amorphous In-Zn oxide (In:Zn = 2:1), O atom (neighbours Zn at 1.93 Å (which has 4 O), Zn at 2.01 Å (4 O), In at 2.19 Å (6 O), In at 2.34 Å (6 O); 2.45 Å from the defect) at interstitial H (charge 0; as H on metal; nearest metals Zn at 1.7 Å, Zn at 2.4 Å, In at 2.8 Å, In at 3.1 Å and Zn at 3.2 Å) by LAK on r2SCAN geometries (remark: a learned potential made the glass; the structure isn't a minimum in HSE06; this form is never the stable one in HSE06) → N_s↑ − N_s↓ in the atom's PAW sphere 0.005 electrons, on-site p spin magnetisation within the PAW radius 0.073 electrons
amorphous In-Ga mixed oxide with a molar In-to-Ga ratio of 1:2, Ga atom (neighbours O at 1.87, 1.88, 1.90, 1.96 and 2.12 Å; nearest metal Ga at 2.93 Å; 2.51 Å from the defect) at interstitial H (charge 0; as H on metal; nearest metals Ga at 2.1 Å, Ga at 2.5 Å, In at 2.5 Å, Ga at 2.6 Å and Ga at 3.1 Å) by LAK on r2SCAN geometries (remark: a learned potential made the glass; this form is never the stable one in HSE06) → N_s↑ − N_s↓ in the atom's PAW sphere -0.002 electrons, on-site p spin magnetisation within the PAW radius -0.003 electrons, local d spin magnetization in the PAW sphere 0.001 electrons
reduced-density amorphous InGaZnO4 (ρ = 4.75 g cm⁻³), O atom (neighbours Ga at 1.83 Å (which has 3 O), Ga at 1.91 Å (4 O), In at 2.17 Å (5 O); 3.24 Å from the defect) at an O vacancy (charge +1; the missing O was bonded to 1 In and 1 Ga; nearest metals Ga at 1.9 Å, In at 1.9 Å, In at 3.2 Å, Zn at 3.5 Å and Zn at 3.9 Å) by r2SCAN meta-GGA (remark: a learned potential made the glass; this form is never the stable one in HSE06) → N_s↑ − N_s↓ in the atom's PAW sphere 0.005 electrons, on-site p spin magnetisation within the PAW radius 0.056 electrons
amorphous Ga-Zn mixed oxide with a molar Ga-to-Zn ratio of 1:5, Zn atom (neighbours O at 1.90, 1.95 and 2.00 Å; nearest metal Zn at 2.85 Å; 2.21 Å from the defect) at an O vacancy (charge +1; the missing O was bonded to 2 Ga and 1 Zn; nearest metals Ga at 1.6 Å, Ga at 1.9 Å, Zn at 2.2 Å, Zn at 3.0 Å and Zn at 3.4 Å) by r2SCAN meta-GGA (remark: a learned potential made the glass; the structure isn't a minimum in HSE06; this form is never the stable one in HSE06) → N_s↑ − N_s↓ in the atom's PAW sphere -0.001 electrons, on-site p spin magnetisation within the PAW radius 0.004 electrons, local d spin magnetization in the PAW sphere 0.008 electrons